Computed values

Q: What does HSE06 give for In<sub>2</sub>AlP<sub>2</sub>As (P3m1, No. 156) (+1.6% (0001) biaxial strain)?
A: The calculated direct gap E<sub>g</sub>,dir is 1.343 eV, the orientationally averaged effective hole mass (harmonic average) is 0.219 mₑ, the strain energy per atom is 5.652 meV per atom and the average of the two in-plane principal stresses (tension taken as positive) is 2.276 GPa.

Task: estimate the MACE-MPA-0 (machine-learned potential) result for Ag<sub>2</sub>AuSn (P4/mmm, No. 123).
Answer: minimum optical phonon frequency ω<sub>min</sub> at the Γ point (imaginary modes negative) 49.26 cm^-1

Q: What does SOGGA give for Pb<sub>2</sub>LaBiO<sub>6</sub> (C2/m, No. 12)?
A: The compression modulus is 85 GPa.

Task: estimate the rev-vdW-DF2 result for gamma-SeO2 (Pmc21) (-2% biaxial strain in the (001) plane) (remark: doubtful).
Answer: electron effective mass m* 1.08 mₑ

Q: What does MACE-MPA-0 (machine-learned potential) give for Rh3NiGa2 (P-3m1)?
A: The atomic volume is 13.5 Å^3/atom.

Q: What does HISS+SOC give for Ti<sub>4</sub>AuAl<sub>3</sub> (P4/mmm, No. 123)?
A: The density of electronic states g(E) within roughly 0.2 eV on either side of the Fermi level is 0.575 states/eV per atom.

Q: What does r2SCAN give for Li2PbO3 (Cmc21) (on the lattice of Li2GeO3)?
A: The calculated direct gap E<sub>g</sub>,dir is 1.399 eV.

Q: What does PBEsol give for Co<sub>3</sub>NiCu<sub>2</sub> (P4mm, No. 99) (+1% (001) biaxial strain)?
A: The atomic volume is 10.8 Å^3/atom.